DFT results

We ran DFT-PBEsol on a neutral La vacancy in La3ZrSb5 (space group P63/mcm) (36-atom cell) and found that its DOS near E$_{F}$ (about ±0.4 eV) is 0.439 states/eV per atom. When the (10$\bar{1}$0) ordered Sn$_{0.5}$Ge$_{0.5}$ surface (space group P6$_{3}$/mmc) (H-terminated 11.2 Å slab) is calculated with r2SCAN+SOC, the ionization potential is 4.47 eV. We ran DFT (r2SCAN) on the point defect $\mathrm{Tl_{Si}}$ (site 1 of 2) in B3 Si1 (space group Imma) (substituted fraction x = 1/16) and found that its total spin moment per cell is 1 Bohr magnetons and its maximum spin magnetic moment on a single atom is 0.130 Bohr magnetons. We ran DFT-PBEsol on Li2 Na3 O5 Sb1 (space group Cm) and found that its conduction-band effective mass is 0.40 m0. We ran DFT-PBEsol on Cs3 O4 Pt1 (space group I4/mmm) and found that its DOS near E$_{F}$ (about ±0.4 eV) is 0.930 states/eV per atom. We ran hybrid DFT (HSE06) on ordered Nb$_{2}$In$_{0.5}$Ga$_{0.5}$C (space group P$\bar{6}$m2) and found that its DOS near E$_{F}$ (about ±0.4 eV) is 0.335 states/eV per atom. We ran DFT-PBEsol on ordered Hg$_{0.25}$Zn$_{0.75}$S$_{0.75}$Te$_{0.25}$ (space group R3m) and found that its calculated occupied-unoccupied gap is 0.000 eV. When the point defect $\mathrm{V_{Pt}}$ (q = 0) in Nb1 Pt1 Rh2 (space group P4/mmm) (periodic cell with 32 atoms) is calculated with DFT (r2SCAN), the mean outward relaxation of the nearest neighbours around the defect is -0.051 Å and the maximum host-atom displacement Δr$_{max}$ is 0.088 Å.